Mn2NbO6Y (P21/c, #14); PBE+U; net moment 0.0 μB/atom
Mo2W (Fmmm, #69), +3.6% [100]/[001] shear strain; PBEsol; mean distance to the nearest neighbour 2.668 Å; shortest distance from W to its first shell of neighbours 2.677 Å; longest distance from W to its first shell of neighbours 2.767 Å
NiSi (P63/mmc, #194); SevenNet-l3i5 (machine-learned potential); energy relative to the P213 structure 23.02 meV/atom
CdZnO2 (P1); PET-MAD-S 1.6+D3(BJ) (machine-learned potential); energy relative to the P3m1 order -25.19 meV/atom
Al2GaInSe6, freestanding sheet; optB88-vdW; calculated smallest direct gap 0.587 eV
HfLi2MoO6 (R3, #146); PBEsol; hole mass (harmonic mean over directions) 1.897 m_e
Se4TaW (P-6m2, #187), +1.5% (0001) biaxial strain, out-of-plane dimension fixed; PBE; density of states within about 0.2 eV of the Fermi level 0.432 states/eV per atom
GeO4Ti (Cmmm, #65), -0.5% (010) biaxial strain; HSEsol; calculated band gap 2.8 eV